* Ti-Nb-Ga compound TiNbGa2 (Pmmm): LDA density of states within about 0.2 eV of the Fermi level 0.505 states/eV per atom, mean Fermi velocity 4.687 10⁵ m/s
* 3R-NbS2 (R3m): MS2 density of states within about 0.2 eV of the Fermi level 0.850 states/eV per atom, mean Fermi velocity 2.436 10⁵ m/s
* (11-20)-oriented Sn3C2Ge surface (P3m1), 5.7 Å film: GGA-PBEsol density of states within about 0.2 eV of the Fermi level 0.338 states/eV per atom
* Ni2SiGe (Pmc2_1): GGA-PBEsol density of states within about 0.2 eV of the Fermi level 0.278 states/eV per atom